Crystal  Symmetry  Case  Method  Remark  Work function [eV]
ordered Ti2CGe0.5Sn0.5(11-20)  P-6m2, no. 187  6.2 Å thick layer  DFT-r2SCAN  -  3.49
CN3Ti6(100)  P21/m, no. 11  8.0 Å thick layer  SCAN+rVV10  -  3.38
CaIrSn  -  (100) slab, roughly 11 angstroms thick, using the ordered phase's crystallographic axes, outermost calcium atoms replaced by lanthanum  rMS-RPBEl  -  2.91
Al3Ga2Mg2(100)  C2/m, no. 12  14.2 Å thick layer  DFT-r2SCAN  -  4.02
GeNi5(010)  Cmmm, no. 65  20.7 Å thick layer  DFT-PBEsol  -  5.02
Ga2Pd2YZn(10-10)  P-3m1, no. 164  11.0 Å thick layer  HISS  -  4.38
TeSe2  -  Ta substituting for Te in a sheet, 1 in 16  r²SCAN-L  doubtful  4.74
ScNi2Ge3  I4/mmm  (001) surface, 11.9 Å film  DFT-r2SCAN  -  5.11